Na2W4O13 in C2/m by HSE06 => theoretical least direct gap 3.34 eV, theoretical band gap with spin-orbit coupling 2.54 eV, theoretical least direct gap with spin-orbit coupling 3.33 eV; vs experiment: Na2W4O13 (P-1): band gap 3.1 eV
Cs<sub>2</sub>K<sub>3</sub>NiAs<sub>2</sub> in #194 by HSE06 => theoretical least direct gap 0.88 eV
NaPbMoF<sub>6</sub> in #163 by HSE06 => theoretical least direct gap 3.92 eV
ZrCl3 in C2/m by HSE06 => theoretical least direct gap 1.47 eV, theoretical band gap with spin-orbit coupling 1.27 eV
C<sub>13</sub>H<sub>12</sub>F<sub>3</sub>N<sub>5</sub> in #2 by HSE06 => theoretical least direct gap 3.52 eV, theoretical band gap with spin-orbit coupling 3.53 eV
BaCeCuTeSe<sub>2</sub> in #63 by r2SCAN+rVV10 => theoretical least direct gap 0.63 eV, theoretical band gap with spin-orbit coupling 0.58 eV
C<sub>9</sub>H<sub>15</sub>NO<sub>2</sub> in #1 by HSE06 => theoretical least direct gap 5.25 eV, theoretical band gap with spin-orbit coupling 5.25 eV
Rb<sub>2</sub>BaAcF<sub>8</sub> in #119 by HSE06 => theoretical least direct gap 0.20 eV